formula  symmetry  functional  result
ZnPd₄Ni₂  C2/m  r²SCAN + spin-orbit coupling  magnetic anisotropy energy density 0.67 MJ/m³; magnetic anisotropy energy (MAE) 0.20 meV per magnetic atom; μ₀H_K 5.9 T; κ (magnetic hardness) 3.24; upper bound on (BH)_max 16 kJ/m³
Fe₁₀Cr₂Y  Immm  r²SCAN + spin-orbit coupling  magnetic anisotropy energy density 0.32 MJ/m³; magnetic anisotropy energy (MAE) 0.029 meV per magnetic atom; μ₀H_K 0.51 T; κ (magnetic hardness) 0.40; upper bound on (BH)_max 439 kJ/m³
GdYP₂O₈  I4̄m2  r²SCAN + spin-orbit coupling  magnetic anisotropy energy density 0.045 MJ/m³; magnetic anisotropy energy (MAE) 0.041 meV per magnetic atom
ZnMn₂N  C2/m  r²SCAN + spin-orbit coupling  magnetic anisotropy energy density 0.0065 MJ/m³; magnetic anisotropy energy (MAE) 0.0010 meV per magnetic atom
CrCs₂I₂Cl₂  Cmce  r²SCAN + spin-orbit coupling  magnetic anisotropy energy density 0.0001 MJ/m³; magnetic anisotropy energy (MAE) 0.0001 meV per magnetic atom
Li2MnV(PO4)2  P21/m  r²SCAN + spin-orbit coupling  magnetic anisotropy energy density 0.033 MJ/m³; magnetic anisotropy energy (MAE) 0.015 meV per magnetic atom
Cr₃Se₈  R3̄  r²SCAN + spin-orbit coupling  magnetic anisotropy energy density 0.60 MJ/m³; magnetic anisotropy energy (MAE) 0.29 meV per magnetic atom; μ₀H_K 3.7 T; κ (magnetic hardness) 2.15; upper bound on (BH)_max 33 kJ/m³
MoVS₄  P6̄m2  r²SCAN + spin-orbit coupling  magnetic anisotropy energy density -0.20 MJ/m³
Bi₂VSc₆  P6̄2m  r²SCAN + spin-orbit coupling  magnetic anisotropy energy density -0.18 MJ/m³; magnetic anisotropy energy (MAE) -0.24 meV per magnetic atom
CoFe₂V  P4/mmm  r²SCAN + spin-orbit coupling  magnetic anisotropy energy density 0.12 MJ/m³; magnetic anisotropy energy (MAE) 0.0091 meV per magnetic atom; μ₀H_K 0.25 T; upper bound on (BH)_max 194 kJ/m³
GaRhFeTa  F4̄3m  r²SCAN + spin-orbit coupling  magnetic anisotropy energy density -0.49 MJ/m³; magnetic anisotropy energy (MAE) -0.17 meV per magnetic atom
Al₂Fe₂CaC  P4/mmm  r²SCAN + spin-orbit coupling  magnetic anisotropy energy density 0.050 MJ/m³; magnetic anisotropy energy (MAE) 0.014 meV per magnetic atom
VBeKTe₃  P2₁/m  r²SCAN + spin-orbit coupling  magnetic anisotropy energy density 0.060 MJ/m³; magnetic anisotropy energy (MAE) 0.064 meV per magnetic atom
Ni9Zn2Sb  P4/mmm  r²SCAN + spin-orbit coupling  magnetic anisotropy energy density 0.085 MJ/m³; magnetic anisotropy energy (MAE) 0.0092 meV per magnetic atom
Pd₆TaTi  P4/mmm  r²SCAN + spin-orbit coupling  magnetic anisotropy energy density 1.12 MJ/m³; magnetic anisotropy energy (MAE) 0.84 meV per magnetic atom
BaCrS2  P4/nmm  r²SCAN + spin-orbit coupling  magnetic anisotropy energy density 0.17 MJ/m³; magnetic anisotropy energy (MAE) 0.10 meV per magnetic atom
ZnRh₄Ni₂  C2/m  r²SCAN + spin-orbit coupling  magnetic anisotropy energy density 0.62 MJ/m³; magnetic anisotropy energy (MAE) 0.058 meV per magnetic atom; μ₀H_K 3.3 T; κ (magnetic hardness) 1.84; upper bound on (BH)_max 46 kJ/m³
CrGeVO₆  P4₂nm  r²SCAN + spin-orbit coupling  magnetic anisotropy energy density -0.067 MJ/m³; magnetic anisotropy energy (MAE) -0.037 meV per magnetic atom
ZnCo₂Nb₂  P4/mbm  r²SCAN + spin-orbit coupling  magnetic anisotropy energy density 0.21 MJ/m³; magnetic anisotropy energy (MAE) 0.046 meV per magnetic atom
PdRhFeV  P4mm  r²SCAN + spin-orbit coupling  magnetic anisotropy energy density 0.13 MJ/m³; magnetic anisotropy energy (MAE) 0.023 meV per magnetic atom
Zn₃Pd₁₂Mn  P4/mmm  r²SCAN + spin-orbit coupling  magnetic anisotropy energy density -0.019 MJ/m³; magnetic anisotropy energy (MAE) -0.028 meV per magnetic atom
TiCo3Ir2Al2  P-4m2  r²SCAN + spin-orbit coupling  magnetic anisotropy energy density -4.09 MJ/m³; magnetic anisotropy energy (MAE) -0.88 meV per magnetic atom
V₅TlSe₈  Cm  r²SCAN + spin-orbit coupling  magnetic anisotropy energy density 0.023 MJ/m³; magnetic anisotropy energy (MAE) 0.0084 meV per magnetic atom
Sc3Zr3MnSb2  P-62m  r²SCAN + spin-orbit coupling  magnetic anisotropy energy density -0.26 MJ/m³; magnetic anisotropy energy (MAE) -0.32 meV per magnetic atom
Eu₂H₂IBr  P4mm  r²SCAN + spin-orbit coupling  magnetic anisotropy energy density 1.31 MJ/m³; magnetic anisotropy energy (MAE) 0.55 meV per magnetic atom; μ₀H_K 2.7 T; κ (magnetic hardness) 1.05; upper bound on (BH)_max 296 kJ/m³
Pt₃RuNi₄  C2/m  r²SCAN + spin-orbit coupling  magnetic anisotropy energy density 4.42 MJ/m³; magnetic anisotropy energy (MAE) 0.57 meV per magnetic atom; μ₀H_K 16 T; κ (magnetic hardness) 3.43; upper bound on (BH)_max 94 kJ/m³
Mn2FeAl3  P4/mmm  r²SCAN + spin-orbit coupling  magnetic anisotropy energy density 0.34 MJ/m³; magnetic anisotropy energy (MAE) 0.056 meV per magnetic atom; μ₀H_K 2.0 T; κ (magnetic hardness) 1.51; upper bound on (BH)_max 37 kJ/m³
VCs₂F₄  I4/mmm  r²SCAN + spin-orbit coupling  magnetic anisotropy energy density 0.019 MJ/m³; magnetic anisotropy energy (MAE) 0.016 meV per magnetic atom
AlCuCoNb  F4̄3m  r²SCAN + spin-orbit coupling  magnetic anisotropy energy density -0.31 MJ/m³; magnetic anisotropy energy (MAE) -0.10 meV per magnetic atom
Pd₁₄FeMn  P4/mmm  r²SCAN + spin-orbit coupling  magnetic anisotropy energy density -0.65 MJ/m³; magnetic anisotropy energy (MAE) -0.48 meV per magnetic atom
AlGa₂Fe₅  I4/mmm  r²SCAN + spin-orbit coupling  magnetic anisotropy energy density 2.22 MJ/m³; magnetic anisotropy energy (MAE) 0.28 meV per magnetic atom; μ₀H_K 3.9 T; κ (magnetic hardness) 1.18; upper bound on (BH)_max 398 kJ/m³
SrVRh2  P4/mmm  r²SCAN + spin-orbit coupling  magnetic anisotropy energy density 0.011 MJ/m³; magnetic anisotropy energy (MAE) 0.0050 meV per magnetic atom